DFT results

crystal, symmetry, case, functional, remark, ideal tensile strength (first peak of the true stress) [GPa]
Ru, "P63/mmc, hexagonal", under [10-10] uniaxial tensile stress, PBEsol, the same calculation in r2SCAN missed its lab check, 42.7